Computed values

ωB97X-D3(BJ) predicts that gaseous Mn(NH2)(CO)3 (name: amidotricarbonylmanganese) has a ∠(C–Mn–N)_max of 133 degrees.